Simulation summary

gaseous SnMe3Cl, name: chlorotrimethyltin / binary-encounter-Bethe (BEB) theory on G0W0 levels//ωB97X-D3(BJ) (remark: not checked against measurements) / total electron-impact ionization cross section at 12 eV: 0.587 Å² / total electron-impact ionization cross section at 15 eV: 2.59 Å² / total electron-impact ionization cross section at 20 eV: 6.94 Å² / total electron-impact ionization cross section at 30 eV: 12.7 Å² / total electron-impact ionization cross section at 50 eV: 16.8 Å² / total electron-impact ionization cross section at 70 eV: 17.3 Å²
solid Mn(C11H21Si2)2 (C11H21Si2 has SMILES C[Si](C)(C)c1cc[c-]([Si](C)(C)C)c1), molecular crystal in the P21/c structure, primitive cell of 4 formula units / PBE0-D4//rev-vdW-DF2 (remark: the same calculation in rev-vdW-DF2 missed its lab check on differences between like compounds) / static sublimation energy (no vibrations): 128.7 kJ/mol / sublimation enthalpy at 298 K (estimated as the static energy minus 2RT): 123.7 kJ/mol / D4 dispersion part of the static sublimation energy: 156.4 kJ/mol
amorphous 2:3:1 indium-gallium-zinc oxide, O atom (bonded to 2 In and 1 Ga; 3.89 Å from the defect) at interstitial H (charge -1; as a hydroxyl; nearest metals Ga at 2.3 Å, Ga at 2.4 Å, In at 2.7 Å, In at 2.8 Å and In at 3.0 Å) / r2SCAN meta-GGA (remark: such values missed their lab check; a learned potential made the glass; metals trap two of the electrons, and in HSE06 such forms are almost never as stable as charge +1; includes a lasting rearrangement of the glass) / quadrupole coupling C_Q of ¹⁷O: 3.53 MHz / field-gradient asymmetry η: 0.65
single Cl atom inserted into amorphous Ti35Al15N50, one model cell, saddle point controlling the easiest unbounded migration path, neighbouring Al (2.14 Å) and Ti (2.32, 2.36, 2.63 Å), no ZPE / r2SCAN meta-GGA (remark: not checked against measurements; the glass itself settled at a saddle, which makes this unsure; a cell of the glass isn't fully settled; the settled glass's own saddles weren't calculated, which makes the barrier unsure; one hop may have a higher saddle; an unconverged hop may be higher; for H in metallic glasses such barriers are mostly above the measured ones; a learned potential made the glass) / activation energy of permeation (per atom, from Cl2 gas): 1.89 eV